{"compound": "CaCd2As2(11-20)", "space_group": "P-3m1", "system": "atoms: as cut", "method": "r2SCAN", "semilocal ionisation energy [eV]": 3.95, "semilocal electron affinity [eV]": 3.08}
{"compound": "CdInAlTe4", "space_group": "I-4", "system": "(100) surface", "method": "r2SCAN", "semilocal ionisation energy [eV]": 6.09, "semilocal electron affinity [eV]": 4.25}